Task: estimate the HSE06+D3(BJ) result for a Lu dopant on a Zr site (Lu(Zr)) (site 3 of 3) in Hf1 S6 Se2 Zr3 (P2/m, #10) (1/6 substitution) (remark: doubtful: it includes the strain energy of another functional's geometry).
Answer: substitution energy 0.55 eV

Task: estimate the HSE06 result for a Zn dopant on an Al site (Zn(Al)) (6-fold site) in brownmillerite-type Ca₂Al₂O₅ (1/8 substitution) (remark: doubtful: it includes the strain energy of another functional's geometry).
Answer: substitution energy 6.71 eV

Task: estimate the PET-MAD-S 1.6 (machine-learned potential) result for an Y dopant on a Sr site (Y(Sr)) (14-fold site) in Ba2 Ga5 In1 Sr3 (P6̄m2, #187) (1/12 substitution).
Answer: substitution energy 0.03 eV

Task: estimate the MACE-MPA-0 (machine-learned potential) result for a Mn dopant on a Mg site (Mn(Mg)) (3-fold site) in B1 Mg3 N3 (P6₃/mmc, #194) (1/24 substitution).
Answer: substitution energy 1.65 eV

Task: estimate the LDA result for a Pb dopant on an Ag site (Pb(Ag)) in Ag1 As1 Se4 Tl2 (P1, #1) (1/4 substitution) (remark: doubtful: it includes the strain energy of another functional's geometry).
Answer: substitution energy 0.05 eV

Q: What does r²SCAN+rVV10 give for Zn substituting for Si in reidite (ZrSiO4) (I41/a) (1 in 8)?
A: The substitution energy is 8.48 eV.

Q: What does PBEsol give for a P dopant on an O site (P(O)) (4-fold site) in O6 Ta3 Ti1 (R3̄, #148) (1/24 substitution)?
A: The substitution energy is 5.23 eV.

Q: What does SevenNet-l3i5 (machine-learned potential) give for Rb substituting for Ba in Ba2NbIrO6 (Fm-3m) (1 in 6)?
A: The substitution energy is 2.44 eV.

Q: What does r2SCAN give for Al substituting for Ge (next to 3 Ge and 1 Sn) in Sn5Ge3Si4 (P3m1) (1 in 9) (remark: doubtful)?
A: The substitution energy is 0.01 eV.

Q: What does HSE06 give for Au substituting for Ga (4-fold site) in Sr2ZnGa3Al4 (P-4m2) (1 in 12)?
A: The substitution energy is -0.63 eV.

Q: What does MACE-MPA-0 (machine-learned potential) give for a S dopant on an O site (S(O)) in Bi2 I1 O4 Yb1 (P4/mmm, #123) (1/16 substitution)?
A: The substitution energy is 2.00 eV.

Task: estimate the MACE-MPA-0 (machine-learned potential) result for Ge substituting for O (2-fold site) in palmierite-type Ba3Nb2O8 (R-3m) (1 in 32).
Answer: substitution energy 6.91 eV

Q: What does SevenNet-0 (machine-learned potential) give for a F dopant on an O site (F(O)) (site 1 of 2) in Na5 Np1 O6 (C2/m, #12) (1/18 substitution)?
A: The substitution energy is -2.20 eV.

Task: estimate the MACE-MPA-0 (machine-learned potential) result for a Co dopant on a Cu site (Co(Cu)) (site 3 of 6) in Ag1 Cu2 (Cm, #8) (1/24 substitution).
Answer: substitution energy 0.83 eV

Task: estimate the r²SCAN+rVV10 result for Sr substituting for Cs in Cs2Ge3Te5 (C2/m) (1 in 6) (remark: doubtful: it includes the strain energy of another functional's geometry).
Answer: substitution energy -0.92 eV

Q: What does MACE-MPA-0 (machine-learned potential) give for a Nb dopant on a Zr site (Nb(Zr)) (8-fold site) in Mn1 Sb3 Zr5 (P6₃/mcm, #193) (1/20 substitution)?
A: The substitution energy is 0.77 eV.

Q: What does SevenNet-0 (machine-learned potential) give for Co substituting for Ru (next to 5 As and 1 P) in Ru2As3P (Pm) (1 in 8)?
A: The substitution energy is 0.26 eV.

Task: estimate the SevenNet-0 (machine-learned potential) result for a Sn dopant on a Sb site (Sn(Sb)) (10-fold site) in Ni5 Sb2 (P1̄, #2) (1/8 substitution) (remark: doubtful).
Answer: substitution energy -0.12 eV

Task: estimate the HSE06 result for Ta substituting for Zr (13-fold site) in Zr6CoIn2 (P-62m) (1 in 18).
Answer: substitution energy 0.81 eV

Q: What does MACE-MPA-0 (machine-learned potential) give for a B dopant on a C site (B(C)) (next to 4 Ge) in C2 Ge5 Sn1 (Cm, #8) (1/8 substitution)?
A: The substitution energy is -0.71 eV.

Q: What does HSE06 give for a Te dopant on an As site (Te(As)) in As1 Ga1 In5 Sb5 (P3m1, #156) (1/4 substitution) (remark: doubtful: it includes the strain energy of another functional's geometry)?
A: The substitution energy is 0.15 eV.

Task: estimate the SevenNet-0 (machine-learned potential) result for Sb substituting for As in Y2ScAs2 (P4/mbm) (1 in 12).
Answer: substitution energy 0.73 eV

Q: What does HSE06 give for a Si dopant on a Ge site (Si(Ge)) (site 3 of 3) in Ge6 Mn6 Sc1 (P6/mmm, #191) (1/18 substitution) (remark: doubtful: it includes the strain energy of another functional's geometry)?
A: The substitution energy is -0.06 eV.

Q: What does PBEsol give for Pb substituting for Sn in SrSnO3 (Cmcm) (1 in 6)?
A: The substitution energy is 2.51 eV.

Q: What does PBEsol give for a Na dopant on a Rb site (Na(Rb)) in Br5 Rb1 Sn2 (Fmmm, #69) (1/4 substitution)?
A: The substitution energy is 0.87 eV.

Task: estimate the PBEsol result for Au substituting for Zn in Ag2ZnCl4 (I-4) (1 in 5).
Answer: substitution energy 3.15 eV

Q: What does r²SCAN+rVV10 give for a Se dopant on a P site (Se(P)) in Hg1 Mg1 P4 Sn2 (I4̄, #82) (1/16 substitution)?
A: The substitution energy is 0.09 eV.

Q: What does PBEsol give for a Ge dopant on a Se site (Ge(Se)) in Ag3 N1 O3 Se1 (R3c, #161) (1/4 substitution) (remark: doubtful)?
A: The substitution energy is -1.52 eV.

Q: What does r2SCAN give for an Al dopant on a Hg site (Al(Hg)) (site 2 of 2) in Cd3 Hg2 Mg1 Te6 (C2, #5) (1/6 substitution) (remark: doubtful)?
A: The substitution energy is 0.13 eV.

Q: What does r2SCAN give for Ag substituting for Ti in TiS2 (I41/amd) (1 in 8)?
A: The substitution energy is 6.01 eV.

Task: estimate the HSE06 result for a Sb dopant on a Si site (Sb(Si)) in Hf1 Pt1 Si1 (Pnma, #62) (1/8 substitution) (remark: doubtful: it includes the strain energy of another functional's geometry).
Answer: substitution energy 1.82 eV

Task: estimate the PBEsol result for a Mo dopant on a Zr site (Mo(Zr)) (next to 12 Cr, 3 Ta and 1 Zr) in Cr8 Ta1 Zr3 (Cm, #8) (1/9 substitution).
Answer: substitution energy 0.48 eV